Simulation summary

Calculations on the reaction O-H* + CoCp2 → O-Co(C5H5)* + CpH (CoCp2 = bis(cyclopentadienyl)cobalt) at a full inhibitor layer of bis(dimethylamino)dimethylsilane (bound by SiMe2(NMe2)2 + H* → SiC4H12N* + C2H7N; 0.7 per nm²) on methylated amorphous SiO2 (a model of SiOCH), with 2.8 Si-CH3 and 1.4 OH per nm² (1.45 nm² cell) with r²SCAN+rVV10 (remark: not checked against measurements; from a constrained structure, not a true saddle; one patch of a glass that a learned potential made; the slab may have a lower form) yield a transition-state level, with the zero of energy at the separated reactants of 1.16 eV, an ETS − EIS, with the adsorbed state as initial state (IS) of 1.76 eV and a change in transition-state energy on inhibition, inhibited minus uninhibited, most favourable site on each surface of 0.65 eV. With r²SCAN, we obtain for the (111) intrinsic stacking fault in Si in Fd-3m, cubic (2% in-plane biaxial tension (strain)) a dilatation normal to the fault plane of 0.055 Å. With r²SCAN ΔSCF, we obtain for an O atom (neighbours Ga at 1.91 Å (which has 4 O), In at 2.18 Å (5 O), In at 2.29 Å (6 O), In at 2.36 Å (6 O); 3.76 Å from the defect) at an O vacancy (charge +2; the missing O was bonded to 2 In and 2 Ga; nearest metals In at 2.2 Å, Ga at 2.4 Å, In at 2.5 Å, Ga at 2.6 Å and Ga at 3.4 Å) in amorphous In-Ga oxide (In:Ga = 3:1) (remark: not checked against measurements; a learned potential made the glass; includes a lasting rearrangement of the glass; without the cell's charged background, about 0.2 eV higher per unit of positive charge) an EB(O 1s) − ⟨EB(O 1s, defect-free film)⟩ of 0.59 eV. Calculations on the band of the C-H stretch of CH3 bonded to N (mixed with the antisymmetric C-H stretch of CH3 bonded to N; the 2nd highest in wavenumber of 3 such; one mode per cell) at the reacting site after the step N-H* + Hf(NMe2)4 → N-Hf(NMe2)3* + HNMe2 on AlN(10-10), with one NH2 on each top Al and one H on each top N (0.9 nm² cell) with r²SCAN+rVV10 (remark: the product may have lower forms) yield a mean bond length ⟨r⟩ of the stretching bonds of 1.102 Å. Calculations on CH3CH2OH* decomposition to CH3CHOH* + H* over Ru(0001) in the presence of coadsorbed ethylcyclopentadienyl (EtCp) at 1.9 nm⁻² (surface cell area 1.59 nm²) with harmonic transition-state theory on RPBE//rev-vdW-DF2 (remark: the reactant is unbound in this method, so this means little) yield a log10(kf/s⁻¹) at 200 °C of 1.8, a log10(kf/s⁻¹) at 300 °C of 3.7 and a log10(kf/s⁻¹) at 400 °C of 5.1. Calculations on antimony incorporated on the indium sublattice in wurtzite InN (μi = μi(pure element) for every species) with HSE (remark: an unsure finite-size correction; not checked against measurements) yield an E_form (EF at midgap) of -1.02 eV, a favoured charge state with the Fermi energy at the middle of the band gap of 2 e and an E_form at the VBM (q = +2) of -1.70 eV. Calculations on C-for-Se substitution in a suspended 2H Janus WSSe monolayer with r²SCAN+rVV10 yield a preferred charge state when the Fermi level lies at the middle of the band gap of 0.00 e. Calculations on carbon incorporated on the oxygen sublattice paired with an oxygen monovacancy in monoclinic Ga2O3 (charge 0, on the Ga site with 4 O at 1.84 to 1.87 Å, the O site with 3 Ga at 1.84 to 1.94 Å and the O site with 4 Ga at 1.87 to 2.07 Å) with r²SCAN (remark: such values missed their lab check) yield an O 1s binding energy shift from the defect-free crystal in the initial-state approximation, for one atom 4.4 Å from the defect centre (lower value of 2 site types at this distance) of 0.53 eV and an O 1s BE(defective) − BE(pristine), initial state only, single atom, higher-valued of 2 kinds of site at 4.4 Å from the defect centre of 0.61 eV. Calculations on the reaction O-H* + SnMe4 → O-SnMe3* + CH4 (first ligand exchange) on bixbyite In2O3(111) ALD starting surface with 3.4 bridging hydroxyls (OH) per nm² (1.78 nm² surface cell) with rev-vdW-DF2//r²SCAN+rVV10 (remark: not checked against measurements) yield an adsorption energy of the reactant before it reacts (negative values mean binding) of -0.56 eV, an overall reaction energy, from separated reactants to separated products of -0.67 eV, a reaction energy from separated reactants to separated products, best site found of -1.14 eV, a pre-desorption reaction energy, from separated reactants to adsorbed products of -0.85 eV and an energy needed to release the adsorbed product into the gas phase of 0.18 eV. With r²SCAN+rVV10 + harmonic transition-state theory on rescaled rev-vdW-DF2 geometries and vibrations, we obtain for oxygen ingress at the Al/Sc-terminated (111) face of Al3Sc (most weakly bound atom of a 10.3 atoms/nm² O adlayer (9 per cell), the rest remaining adsorbed, from its most stable subsurface site within 2.15 Å of the surface to its most stable site at a depth of 2.15–4.3 Å) (remark: not checked against measurements; the layer reconstructs the surface, and other reconstructions may be lower) a log₁₀(k/s⁻¹) at 200 °C of -8.7, a log₁₀(k/s⁻¹) at 300 °C of -4.9 and a log₁₀(k/s⁻¹) at 400 °C of -2.2. Calculations on gaseous GaH(OiPr) (name: hydrido(isopropoxo)gallium) with ωB97X-D3(BJ) yield a Hirshfeld charge on Ga of 0.34 e, a Hirshfeld charge on the terminal H atom bonded to the central Ga of -0.11 e, a Hirshfeld charge on the isopropoxide ligand of -0.23 e, an unpaired spin population on gallium from Hirshfeld analysis of 0.70, a Hirshfeld spin density on the terminal H of the central Ga atom of 0.16 and an OiPr spin population (Hirshfeld) of 0.14. With HSE, we obtain for an interstitial C defect in the near-interface region of a SiO2/4H-SiC(1-100) stack (0.9 Å into the 4H-SiC from interface 1, bonded to 3 C at charge +2, bonded to 3 C + 1 Si at charge -4) (remark: one site in one model; the defect moves or rebonds away from this site; this method missed its lab check) an isotropic C-13 hyperfine coupling of the atom with the largest spin density, charge state -3 of 65.9 MHz. With r²SCAN+rVV10, we obtain for a C atom (bonded to O and 2 C) of intact adsorbed acetone on OH-terminated amorphous Al2O3 (7.2 OH nm⁻²) (surface coverage 0.90 nm⁻²) (remark: one small patch, and a learned potential made the glass; the surface is metastable, as it has a lower form) a carbon–oxygen bond length of 1.24 Å, a C-C bond length (min) of 1.48 Å, a longest C–C bond length of 1.49 Å and a height h above the top non-H atom of the adsorbate-free slab of 1.0 Å. With HSE, we obtain for an O vacancy holding one H (charge 0; as H on metal; the missing O was bonded to 3 In and 1 Zn; nearest metals In at 1.8 Å, Zn at 2.1 Å, In at 2.2 Å, In at 2.4 Å and Ga at 3.3 Å) in amorphous In-Ga-Zn-O (In:Ga:Zn = 2:1:1) (remark: not checked against measurements; a learned potential made the glass; it may ionize in a larger cell) a relative energy E_rel (zero at the mean of the two neighboring charge states, positive for a never-stable form) of 0.55 eV. With transition-state theory on rev-vdW-DF2//r²SCAN+rVV10, we obtain for the reaction Ru(dmbd)(CO)3 → Ru(dmbd)(CO)2* + CO* (Ru(dmbd)(CO)3 = tricarbonyl(2,3-dimethylbutadiene)ruthenium) at a full inhibitor layer of 3-hexyne (bound by hexyne → C6H9* + ½ H2; 2.8 per nm²) on bare TiN(100) (1.78 nm² cell, gas at 10 Pa) (remark: not checked against measurements; an unconfirmed saddle; its electronic state is in doubt; the product can fall back, so it assumes a further step that takes 1 s; with estimated vibrations) a log10 of the net rate per site in s⁻¹ at 150 °C, ignoring competing reactions of -27.2, a log10 of the net rate per site in s⁻¹ at 250 °C, ignoring competing reactions of -25.2 and a log10 of the net rate per site in s⁻¹ at 350 °C, ignoring competing reactions of -23.7. Calculations on lithium incorporated on the aluminum sublattice in zinc blende AlAs in F-43m, cubic (q = -2, defect density 1×10²⁰ cm⁻³, without phonon-carrier scattering) with r²SCAN + T-matrix and Boltzmann transport (remark: this method missed its lab check on dopants that give free carriers; the defect's scattering is probably a little low; the change in the bonds probably reaches beyond the atoms calculated) yield an average phonon-defect scattering rate at 0.5 THz due to force-constant changes only of 0.022 ns⁻¹, an average phonon-defect scattering rate at 1 THz due to force-constant changes only of 0.41 ns⁻¹, an average phonon-defect scattering rate at 1.5 THz due to force-constant changes only of 3.1 ns⁻¹, an average phonon-defect scattering rate at 2 THz due to force-constant changes only of 30 ns⁻¹, an average phonon-defect scattering rate at 3 THz due to force-constant changes only of 80 ns⁻¹ and an average phonon-defect scattering rate at 4 THz due to force-constant changes only of 68 ns⁻¹.